{"formula": "AlN (aluminium nitride)", "case": "nearest-neighbor Zr_Al–Ca_Al pair, charge -1, spin 1/2, about Cs symmetry, nucleus: Al with 4 N at 1.84 to 1.90 Å, 3.21 Å from the atom with the most spin, mean of 2 alike", "xc": "r²SCAN on HSE06 geometries", "remark": "the isotropic part lacks core polarization", "a_iso(²⁷Al) [MHz]": 39.8, "²⁷Al anisotropic hyperfine constant b (A∥ = a + 2b) [MHz]": 2.02}
{"formula": "sapphire (aluminium oxide)", "case": "nearest-neighbor Y_Al–Hf_Al pair, charge 0, spin 1/2, about C3 symmetry, nucleus: Al with 6 O at 1.82 to 1.99 Å, 2.9 Å from the atom with the most spin, mean of 3 alike", "xc": "DD-PBE0 on HSE06 geometries", "remark": "the isotropic part lacks core polarization", "a_iso(²⁷Al) [MHz]": 6.04, "²⁷Al anisotropic hyperfine constant b (A∥ = a + 2b) [MHz]": 0.45}